Simulation summary

compound  case  method  result
m-phase Hf0.5Zr0.5O2 (P21/c) containing lutetium at 12.5% and niobium at 12.5% of all cations  fully relaxed, single Hf12Zr12Lu4Nb4O64 SQS  r2SCAN+rVV10  effective coordination number of Lu 6.7; mean bond length of Lu 2.214 Å; effective coordination number of Hf 6.7; mean bond length of Hf 2.129 Å; effective coordination number of Zr 6.7; mean bond length of Zr 2.138 Å
polar orthorhombic (Pca21) ZrO2 with Lu on 6.25% of the cation sites and compensating vacancies on 1.56% of the O sites  fully relaxed, single Zr30Lu2O63 SQS  r2SCAN+rVV10  effective coordination number of Lu 6.3; mean bond length of Lu 2.219 Å; effective coordination number of Zr 6.7; mean bond length of Zr 2.144 Å; effective coordination number of O 3.4; mean bond length of O 2.146 Å